Computed values

crystal & case & method & remark & E_seg (vs. film center, negative = favorable) [eV per Y] \\
\hline
unsupported (0001)-oriented slab of 6 cation layers from the P-3m1 hexagonal polymorph of La2O3 & 2×2 surface cell of 53 Å² with 1 Y on La sites in the second cation layer from the surface, unterminated, Miller indices referred to a 3.9 × 3.9 × 6.1 Å cell & LDA on r2SCAN+rVV10 geometries & the same calculation in r2SCAN+rVV10 missed its lab check & -0.216 \\